Computed values

1. LiCuHgBr4 (I-4): r²SCAN density ρ 4.96 g/cm^3, energy relative to competing phases 14 meV per atom, cohesive energy of the solid 2.43 eV/atom